Computed values

Task: estimate the DFT (PBEsol) result for TiSiC₂ (P3m1, #156) (-1% uniaxial strain along [0001]) (remark: without LO-TO splitting).
Answer: highest phonon wavenumber at q = 0 (without LO–TO splitting) 721 1/cm

Task: estimate the PET-OMAD-S+D3(BJ) (machine-learned potential) result for In₃GaSe₄ (P3m1, #156) (remark: without LO-TO splitting).
Answer: highest phonon wavenumber at q = 0 (without LO–TO splitting) 261 1/cm